First-principles data

r2SCAN gives the (10-10) surface of HfCu2Al (P63/mmc) (10.8 Å film) a surface energy of 2.48 J/m^2.
MACE-MPA-0 (machine-learned potential) predicts that the (100) surface of CeCuOS (P4/nmm) (7.7 Å film) has a surface energy of 0.76 J/m^2.
SOGGA predicts that the (010) surface of Co3Mo2Si4 (Imm2) (5.8 Å film) (remark: doubtful: it includes the strain energy of another functional's geometry) has a surface energy of 2.81 J/m^2.
r²SCAN+rVV10 predicts that the (100) surface of TiNi5Cu2 (I4/mmm) (3.6 Å film) has a surface energy of 2.62 J/m^2.
EAM (force field) predicts that the (100) surface of AgNiCo2 (I4/mmm) (7.1 Å film) has a surface energy of 1.51 J/m^2.
r2SCAN predicts that the (100) surface of Cd3Mg2S3Se2 (Imm2) (8.3 Å film) has a surface energy of 0.49 J/m^2.
HSE06 predicts that the (10-10) surface of ScAgTe2 (P-3m1) (10.8 Å film) has a surface energy of 0.44 J/m^2.
r2SCAN predicts that the (10-10) surface of Zn6CuZr2 (P-3m1) (9.3 Å film) has a surface energy of 1.49 J/m^2.
HSE06 predicts that the (11-20) surface of AuFeSr2O6 (R-3) (8.4 Å film) (remark: not the ground state; doubtful: it includes the strain energy of another functional's geometry) has a surface energy of 0.98 J/m^2.
PBEsol gives the (11-20) surface of Zn2CdS3 (R3m) (5.8 Å film) a surface energy of 0.45 J/m^2.
PBEsol gives the (001) surface of GaBiO3 (Pcca) (5.0 Å film) a surface energy of 0.90 J/m^2.
LDA gives the (110) surface of Co2ZrY (P4/mmm) (6.8 Å film) (remark: doubtful: it includes the strain energy of another functional's geometry) a surface energy of 1.68 J/m^2.